Simulation summary

## tetragonal (P42/nmc) HfO2 with Eu on 12.5% of the cation sites and compensating vacancies on 3.12% of the O sites, stress-free, one quasi-random Hf28Eu4O62 cell
DFT-r2SCAN results
remark: not checked against measurements; the tetragonal cell is distorted, and is tetragonal only on average
mean optical dielectric constant: 4.63